First-principles data

Crystal, Space group, Functional, Elastic shear modulus [GPa], Tensile modulus [GPa], measured
GdFe₂Co₄Si₂ (gadolinium iron cobalt silicide), P4/mmm, r2SCAN, 103, 253, -
KAgAuP₃ (potassium silver gold phosphide), Cc, r2SCAN+rVV10, 20, 55, -
CeReB₂ (cerium rhenium boride), Pnma, r2SCAN, 111.7, 284, -
NiAs-type ZrTe, -, r2SCAN, 57, 143, -
ZrNbMoB₆ (zirconium niobium molybdenum boride), R3̄m, PBE, 219, 518, -
GdWC2, Pnma, r2SCAN, 115.4, 292, -
V-Cr-Be compound VCrBe₄, P3̄m1, r2SCAN, 152, 326, -
ScHf3AuZn, P4mm, r2SCAN, 56, 144, -
FeCoSi, Pnma, r2SCAN, 50, 137, -
Hf-Ga-Al compound HfGaAl, I4₁/amd, r2SCAN, 79.2, 194, -
Sc-Co-Ga compound ScCoGa, Pnma, PBE, 35.5, 97, -
CaCu(CO₃)₂, P1̄, r2SCAN, 37, 96, -
Zr-Co-Zn-Al compound ZrCoZnAl₄, P4/mmm, r2SCAN, 87, 211, -
LaAuO3, Pbcm, r2SCAN, 51, 133, -
spinel MgSc₂Se₄, Fd3̄m, r2SCAN+rVV10, 23, 61, -
InIrS (indium iridium sulfide), Pmn2₁, r2SCAN, 65.4, 166, -
ScW₂Re₂B₅ (scandium tungsten rhenium boride), Cmcm, r2SCAN, 188, 470, -
Ta₂Os₄BeSi (tantalum osmium beryllium silicide), P4/mmm, r2SCAN, 140, 364, -
BeAl2TiO6, P21, r2SCAN, 128.8, 322, -
Ta3W5C7, P4/mmm, r2SCAN, 219, 546, -
β-V₂O₅, P2₁/m, r2SCAN+rVV10, 48, 115, -
Li₂CN₂, Pnnm, r2SCAN+rVV10, 29.3, 74.6, -
NaY₃Zr₂C₄ (sodium yttrium zirconium carbide), R3̄m, r2SCAN, 25, 67, -
Al₃O₃N, R3̄m, r2SCAN, 149.8, 370, "Al3O3N (spinel, Fd-3m): Young's modulus 330 GPa (298 K)"
Li-Mg-Sn compound Li₂MgSn, F4̄3m, r2SCAN, 31, 73, -
Ag₂AuSbTe₃, Cc, r2SCAN+rVV10, 12, 32, -